Calculated properties

| crystal | space group | case | method | remark | result |
|---|---|---|---|---|---|
| GaSc2N3 | Imm2 | - | HSE | doubtful: a label or description may not fit the structure that was computed | a-axis length 5.814 Å; lattice parameter c 3.356 Å |
| A15 W3Si | Pm-3n | Al substituting for Si, 1 in 8 | r²SCAN | - | a-axis length 4.921 Å; mean dopant–neighbour distance over the 12 closest atoms 2.767 Å; volume change per atom 0.428 % |
| InSb-IV | Cmcm | calcium dopant on an indium site (Ca_In) (site 2 of 2), dopant: Ca, 16.7% | GGA-PBEsol | - | a-axis length 6.040 Å; lattice constant b 6.132 Å; lattice parameter c 18.18 Å; mean dopant–neighbour distance over the 8 closest atoms 3.212 Å; volume change per atom 3.962 % |
| GaInAsSb | P2/m | - | r²SCAN | - | a-axis length 7.583 Å; lattice constant b 4.314 Å; lattice parameter c 7.571 Å; ρ_calc 5.402 g/cm3; mean distance to the closest neighbouring atom 2.627 Å; mean In–neighbor distance (4 nearest neighbors) 2.730 Å |
| Cs₃RbBr₄ | I4/mmm | - | r²SCAN | - | a-axis length 7.235 Å; lattice parameter c 14.45 Å |
| MgSc₅Zn₄ | P4/mmm | - | r²SCAN | - | a-axis length 3.337 Å; lattice parameter c 17.49 Å |
| Ca₂Hf₃O₈ | C2/m | - | r²SCAN | - | a-axis length 11.30 Å; lattice constant b 6.431 Å; lattice parameter c 5.367 Å; ρ_calc 6.779 g/cm3; mean distance to the closest neighbouring atom 2.099 Å; angle β between the conventional lattice vectors a and c 111.0 degrees |
| Mg₃Y₂Si₃N₈ | Pm | - | r²SCAN | - | a-axis length 4.821 Å; lattice constant b 6.539 Å; lattice parameter c 6.139 Å |
| Y₂Rh₂Zn | Immm | aluminum dopant on a zinc site (Al_Zn), dopant: Al, 25% | r²SCAN | - | a-axis length 4.103 Å; lattice constant b 5.856 Å; lattice parameter c 8.270 Å; mean dopant–neighbour distance over the 4 closest atoms 2.514 Å; volume change per atom 0.436 % |
| SnBiTe₃ | P3̄1m | - | r2SCAN+rVV10 | - | a-axis length 7.512 Å; lattice parameter c 7.424 Å; ρ_calc 6.503 g/cm3; mean distance to the closest neighbouring atom 2.847 Å; mean Sn–neighbor distance (4 nearest neighbors) 2.762 Å |
| Cs₂NaLiTe₂ | P4̄m2 | - | GGA-PBEsol | - | a-axis length 5.148 Å; lattice parameter c 8.326 Å; ρ_calc 4.146 g/cm3; mean distance to the closest neighbouring atom 3.294 Å; mean Te–neighbor distance (4 nearest neighbors) 3.027 Å |
| BaSr₃O₄ | Pm3̄m | phosphorus dopant on an oxygen site (P_O) (next to 6 Sr), substituted fraction x = 1/16 | r²SCAN | - | a-axis length 5.344 Å; mean dopant–neighbour distance over the 6 closest atoms 2.875 Å; volume change per atom 4.182 % |
| HfAsO₄F | C2/m | - | HSE | - | a-axis length 8.819 Å; lattice constant b 6.673 Å; lattice parameter c 6.429 Å |
| L12 Fe₃Ga | - | lithium dopant on an iron site (Li_Fe), substituted fraction x = 1/24 | GGA-PBEsol | - | a-axis length 3.598 Å; mean dopant–neighbour distance over the 12 closest atoms 2.555 Å; volume change per atom -0.033 % |
| Zr₂Sn₃S₇Se₃ | P1 | niobium dopant on a zirconium site (Nb_Zr) (next to 6 S), substituted fraction x = 1/4 | r2SCAN+D3(BJ) | - | a-axis length 3.690 Å; lattice constant b 8.821 Å; lattice parameter c 11.49 Å; mean dopant–neighbour distance over the 6 closest atoms 2.510 Å; volume change per atom -0.992 % |
| Ta₂NbMo₅ | I4/mmm | titanium dopant on a niobium site (Ti_Nb), substituted fraction x = 1/4 | r²SCAN | - | a-axis length 4.520 Å; lattice parameter c 12.78 Å; mean dopant–neighbour distance over the 8 closest atoms 2.751 Å; volume change per atom -0.386 % |
| CaTaIr | P4/nmm | - | r²SCAN | - | a-axis length 4.482 Å; lattice parameter c 7.022 Å; ρ_calc 9.727 g/cm3; mean distance to the closest neighbouring atom 2.785 Å; minimum atomic pair distance r_min 2.562 Å |
| Cd₂Zn₄S₃Se₃ | Pmm2 | - | r²SCAN | - | a-axis length 3.998 Å; lattice constant b 4.013 Å; lattice parameter c 17.19 Å |
| ThBi | Imma | antimony dopant on a bismuth site (Sb_Bi) (next to 4 Bi and 8 Th), substituted fraction x = 1/16 | r²SCAN | - | a-axis length 6.943 Å; lattice constant b 10.66 Å; lattice parameter c 6.640 Å; mean dopant–neighbour distance over the 12 closest atoms 3.498 Å; volume change per atom -0.339 % |
| alpha-quartz SiO₂ | - | cadmium dopant on a silicon site (Cd_Si), substituted fraction x = 1/18 | r²SCAN | - | a-axis length 4.931 Å; lattice parameter c 5.499 Å; mean dopant–neighbour distance over the 4 closest atoms 2.061 Å; volume change per atom 2.453 % |
| In7Te10 | R32 | Ga substituting for Te (site 3 of 5), 1 in 20 | r²SCAN | - | a-axis length 15.18 Å; lattice parameter c 19.18 Å; mean dopant–neighbour distance over the 2 closest atoms 2.742 Å; volume change per atom -0.554 % |
| TiOsRuSi | F4̄3m | - | r²SCAN | - | a-axis length 5.990 Å |
| D022 NbAl₃ | - | indium dopant on a niobium site (In_Nb), dopant: In, 20% | r²SCAN | - | a-axis length 3.923 Å; lattice parameter c 8.468 Å; mean dopant–neighbour distance over the 12 closest atoms 2.906 Å; volume change per atom 3.364 % |
| TlCu₂InCl₆ | R3̄ | lead dopant on an indium site (Pb_In), substituted fraction x = 1/4 | r²SCAN | - | a-axis length 6.725 Å; lattice parameter c 21.91 Å; mean dopant–neighbour distance over the 6 closest atoms 2.885 Å; volume change per atom 3.240 % |